molybdenum monocarbide (MoC) (space group P-6m2), Ga solute, chemical-potential range limited by precipitation of the pure elements or by vacancies forming spontaneously, without other compounds as competing phases
functional: r2SCAN
remark: this method missed its lab check
equilibrium activation energy of diffusion by C vacancies, from its most stable site (Mo-rich): 4.01 eV
equilibrium activation energy of diffusion by C vacancies, from its most stable site (C-rich): 5.29 eV

ZrC (space group Fm-3m), dissolved Zn, rich limits set by the pure elements or spontaneous vacancies, ignoring other compounds
functional: PBEsol on r2SCAN geometries
remark: the same calculation in r2SCAN missed its lab check
equilibrium activation energy of diffusion by C vacancies, from its most stable site (Zr-rich): 3.10 eV
equilibrium activation energy of diffusion by C vacancies, from its most stable site (C-rich): 4.06 eV

TaC (space group Fm-3m), dissolved In, rich limits set by the pure elements or spontaneous vacancies, ignoring other compounds
functional: PBEsol on r2SCAN geometries
remark: the same calculation in r2SCAN missed its lab check
equilibrium activation energy of diffusion by C vacancies, from its most stable site (Ta-rich): 6.32 eV
equilibrium activation energy of diffusion by C vacancies, from its most stable site (C-rich): 7.61 eV